Simulation summary

At the RPBE//rev-vdW-DF2 level, splitting of chemisorbed CH3NH2 into adsorbed CH3NH and a hydrogen adatom on Si-terminated TaSi2(10-12) shows an E_a from the adsorbed reactant of 1.04 eV and an energy of the activated complex relative to the reactant in the gas phase of 0.62 eV.
According to RPBE//rev-vdW-DF2, PH3 adsorbate on RuAl(100), Al-terminated (remark: the same calculation in rev-vdW-DF2 missed its lab check) has an adsorption energy E_ads (negative = bound) of -0.14 eV.